First-principles data

Task: estimate the r²SCAN with spin-orbit coupling result for NdNiSb (space group F-43m) (temperature: 300, doping: 20).
Answer: conductivity effective mass at an electron concentration of 10²⁰ cm⁻³ and 300 K 0.70 m₀, (S²σ)_max for electron doping (CRTA, τ = 10 fs, T = 300 K) 24.2 μW/(cm K²), n-type PF_max (best axis, 300 K, τ = 10 fs) 24.2 μW/(cm K²), p-type conductivity mass at 300 K and a doping level of 10²⁰ cm⁻³ 0.48 m₀, p-type power factor maximised over carrier concentration at 300 K for a 10 fs scattering time 9.7 μW/(cm K²) and doping-optimized p-type power factor along the most favorable axis at 300 K for a 10 fs scattering time 9.7 μW/(cm K²)